Computed values

formula, symmetry, theory, result
La6MgAl5 intermetallic, Cmmm, r2SCAN, unscreened plasma energy of free electrons 2.46 eV; least unscreened plasma energy over polarisations 2.33 eV; lowest plasmon 11.78 eV; plasmonic quality −ε1/ε2 at 633 nm 0.07; sunlight absorbed by an opaque piece 39 %; daylight through a 10 nm film 18 %
MgCu2-type Al2Lu, -, r2SCAN, unscreened plasma energy of free electrons 4.35 eV; lowest plasmon 15.38 eV; sunlight absorbed by an opaque piece 39 %; daylight through a 10 nm film 11 %; mean interband ε2 from 800 to 2500 nm 30
Ho2Pt, Pnma, r2SCAN, unscreened plasma energy of free electrons 2.68 eV; least unscreened plasma energy over polarisations 1.95 eV; lowest plasmon 13.52 eV; sunlight absorbed by an opaque piece 48 %; daylight through a 10 nm film 27 %; width of hyperbolic range 0.00 eV
La3Zn4Sn4 intermetallic, Immm, r2SCAN, unscreened plasma energy of free electrons 2.91 eV; least unscreened plasma energy over polarisations 2.69 eV; lowest plasmon 12.89 eV; sunlight absorbed by an opaque piece 46 %; daylight through a 10 nm film 22 %; width of hyperbolic range 0.00 eV
YTi2Rh3 intermetallic, P4/mmm, r2SCAN, unscreened plasma energy of free electrons 3.13 eV; least unscreened plasma energy over polarisations 1.81 eV; lowest plasmon 10.83 eV; sunlight absorbed by an opaque piece 44 %; daylight through a 10 nm film 25 %; width of hyperbolic range 0.00 eV
BaMg10Ag2 intermetallic, Fmmm, r2SCAN, unscreened plasma energy of free electrons 4.57 eV; least unscreened plasma energy over polarisations 4.08 eV; lowest plasmon 9.81 eV; plasmonic quality −ε1/ε2 at 633 nm 1.4; sunlight absorbed by an opaque piece 21 %; daylight through a 10 nm film 27 %
Mg4IrPt2 intermetallic, R-3m, r2SCAN, unscreened plasma energy of free electrons 4.34 eV; least unscreened plasma energy over polarisations 4.26 eV; lowest plasmon 15.10 eV; plasmonic quality −ε1/ε2 at 633 nm 0.62; sunlight absorbed by an opaque piece 35 %; daylight through a 10 nm film 28 %
Sc2AuZn16, R3m, r2SCAN, unscreened plasma energy of free electrons 3.82 eV; lowest plasmon 12.63 eV; sunlight absorbed by an opaque piece 36 %; daylight through a 10 nm film 18 %; width of hyperbolic range 0.00 eV; mean interband ε2 from 800 to 2500 nm 50
zirconium indium nitride (Zr4InN2), Cmcm, r2SCAN, unscreened plasma energy of free electrons 3.25 eV; least unscreened plasma energy over polarisations 2.35 eV; lowest plasmon 15.44 eV; sunlight absorbed by an opaque piece 46 %; daylight through a 10 nm film 29 %; width of hyperbolic range 0.00 eV
Sr3CaAl8, R3m, r2SCAN, unscreened plasma energy of free electrons 5.34 eV; least unscreened plasma energy over polarisations 5.28 eV; lowest plasmon 12.68 eV; plasmonic quality −ε1/ε2 at 633 nm 0.46; sunlight absorbed by an opaque piece 35 %; daylight through a 10 nm film 29 %
Sr2Au2Al intermetallic, C2/c, r2SCAN, unscreened plasma energy of free electrons 3.64 eV; least unscreened plasma energy over polarisations 2.85 eV; lowest plasmon 8.48 eV; plasmonic quality −ε1/ε2 at 633 nm 0.84; sunlight absorbed by an opaque piece 32 %; daylight through a 10 nm film 38 %
Ca5Pt2Ge, I4/mcm, r2SCAN, unscreened plasma energy of free electrons 2.28 eV; least unscreened plasma energy over polarisations 1.92 eV; lowest plasmon 10.98 eV; plasmonic quality −ε1/ε2 at 633 nm 0.10; sunlight absorbed by an opaque piece 50 %; daylight through a 10 nm film 34 %
Mg2Pt5In, Pbam, r2SCAN, unscreened plasma energy of free electrons 3.84 eV; least unscreened plasma energy over polarisations 3.77 eV; plasmonic quality −ε1/ε2 at 633 nm 0.37; sunlight absorbed by an opaque piece 36 %; daylight through a 10 nm film 17 %; width of hyperbolic range 0.00 eV
TaFe9Al2 intermetallic, P4/mmm, r2SCAN, unscreened plasma energy of free electrons 2.96 eV; least unscreened plasma energy over polarisations 2.41 eV; lowest plasmon 19.48 eV; plasmonic quality −ε1/ε2 at 633 nm 0.09; sunlight absorbed by an opaque piece 38 %; daylight through a 10 nm film 17 %
Ta2Rh3Pt3 intermetallic, Pmmm, r2SCAN, unscreened plasma energy of free electrons 3.63 eV; least unscreened plasma energy over polarisations 3.41 eV; lowest plasmon 13.43 eV; sunlight absorbed by an opaque piece 42 %; daylight through a 10 nm film 10 %; width of hyperbolic range 0.00 eV
AsCa4P2, I-42d, r2SCAN, unscreened plasma energy of free electrons 1.88 eV; lowest plasmon 1.44 eV; width of clear window above plasmon 0.00 eV; sunlight absorbed by an opaque piece 70 %; daylight through a 10 nm film 87 %; width of hyperbolic range 0.00 eV
Ca2Pd3AuGa4 intermetallic, P-4m2, r2SCAN, unscreened plasma energy of free electrons 5.29 eV; least unscreened plasma energy over polarisations 4.35 eV; lowest plasmon 11.61 eV; plasmonic quality −ε1/ε2 at 633 nm 1.4; sunlight absorbed by an opaque piece 24 %; daylight through a 10 nm film 39 %
Y2NiPt4Ga3 intermetallic, P-4m2, r2SCAN, unscreened plasma energy of free electrons 3.88 eV; least unscreened plasma energy over polarisations 3.12 eV; lowest plasmon 14.48 eV; plasmonic quality −ε1/ε2 at 633 nm 0.37; sunlight absorbed by an opaque piece 39 %; daylight through a 10 nm film 29 %
Ca2PdAu3 intermetallic, Pmm2, r2SCAN, unscreened plasma energy of free electrons 5.03 eV; least unscreened plasma energy over polarisations 4.38 eV; lowest plasmon 8.39 eV; sunlight absorbed by an opaque piece 45 %; daylight through a 10 nm film 42 %; width of hyperbolic range 0.00 eV
Sc4RuPd2Sn intermetallic, R-3m, r2SCAN, unscreened plasma energy of free electrons 3.11 eV; least unscreened plasma energy over polarisations 2.97 eV; lowest plasmon 12.95 eV; sunlight absorbed by an opaque piece 44 %; daylight through a 10 nm film 35 %; width of hyperbolic range 0.00 eV
TiTa2Nb5, I4/mmm, r2SCAN, unscreened plasma energy of free electrons 6.69 eV; least unscreened plasma energy over polarisations 6.15 eV; lowest plasmon 13.64 eV; plasmonic quality −ε1/ε2 at 633 nm 0.29; sunlight absorbed by an opaque piece 31 %; daylight through a 10 nm film 30 %
calcium yttrium scandium selenide (Ca3Y3ScSe8), R-3m, r2SCAN+rVV10, unscreened plasma energy of free electrons 3.18 eV; least unscreened plasma energy over polarisations 2.91 eV; lowest plasmon 1.41 eV; width of clear window above plasmon 1.68 eV; sunlight absorbed by an opaque piece 69 %; daylight through a 10 nm film 88 %
Ba2Pd5Zn12 intermetallic, R-3m, r2SCAN, unscreened plasma energy of free electrons 3.69 eV; least unscreened plasma energy over polarisations 3.23 eV; lowest plasmon 10.97 eV; plasmonic quality −ε1/ε2 at 633 nm 0.83; sunlight absorbed by an opaque piece 32 %; daylight through a 10 nm film 32 %
Co3CuAl4, P4/mmm, r2SCAN, unscreened plasma energy of free electrons 3.96 eV; plasmonic quality −ε1/ε2 at 633 nm 0.15; sunlight absorbed by an opaque piece 44 %; daylight through a 10 nm film 34 %; mean interband ε2 from 800 to 2500 nm 34